DFT results

formula  space group  theory  E_f [eV per atom]
C7 Sn1  P-43m, #215  MACE-MPA-0 (machine-learned potential)  1.3